{"formula": "Y3PdAg2", "sg": "P4/mmm", "case": "(110) surface, 5.0 Å film", "xc": "r2SCAN", "surface energy γ [J/m^2]": 1.03}
{"formula": "Sr4GeTeI2", "sg": "#10", "case": "Sb_Ge, 1 out of 4", "xc": "HSE06", "ΔE_sub [eV]": -1.09}